DFT results

TiNi2Si2 [P4/mbm], on the lattice of MoNi2Si2 | PBEsol (remark: doubtful) | maximum local spin moment: 0.134 Bohr magnetons
Lu2NS [P63/mmc] | r2SCAN-L | electronic density of states near the Fermi level (within about 0.2 eV): 0.327 states/eV per atom
rock-salt GaN [Fm-3m], under biaxial strain of -3% in the (111) plane | HSE06 | min. optical phonon freq. at Γ (imag. as negative): 320.9 cm⁻¹
PbMo3 [Pm-3n] | HSE06 | enthalpy of formation: 0.45 eV/atom
Mg2BN2Cl [C2/c] | r2SCAN | electron effective mass m*: 0.40 mₑ
Cd6S2Te3Se [P1] | optB86b-vdW | calculated energy gap: 0.47 eV
MoTaN [P4/nmm] | PBEsol+DMFT | calculated energy gap: 0.00 eV
Ag4CaSb2 [R-3m] | HSE06 | second-order elastic constant C33: 76.76 GPa | second-order elastic constant C44: 11.96 GPa | VRH Poisson's ratio: 0.354 | polycrystalline longitudinal sound velocity: 3.244 km/s | polycrystalline transverse sound velocity: 1.542 km/s | Debye temperature from elastic constants: 182.6 K